First-principles data

- the aqueous equilibrium [Hf(C2O4)2(OH)2(H2O)]²⁻ + C2H2O4 ⇌ [Hf(C2O4)3(H2O)2]²⁻ + H2O, ligand, in any protonation state: oxalate: ωB97M-V/C-PCM//B3LYP-D4 with no outer waters (remark: not checked against measurements, and ωB97M-V/SMD's mean absolute error on binding constants is 9.3 log units) log K<sub>eq</sub> at 25 °C 12.9